Calculations on hexagonal Mo1 Re1 Te4 (No. 187) with DFT (r2SCAN) yield an electron spin polarization in an energy window around EF of 79.20 % and a maximum site-projected spin moment of 1.012 Bohr magnetons. With LDA+U, we obtain for Gd2Pd6In (P-3m1) an electron spin polarization in an energy window around EF of 5.76 % and a maximum site-projected spin moment of 6.918 Bohr magnetons. With MS-PBEl, we obtain for trigonal Ag2 Cu3 Ru1 (No. 156) (remark: doubtful) an electron spin polarization in an energy window around EF of 9.24 %. Calculations on cubic F6 K1 Re1 (No. 225) with DFT (LDA) yield an electron spin polarization in an energy window around EF of 100 % and a maximum site-projected spin moment of 1.480 Bohr magnetons.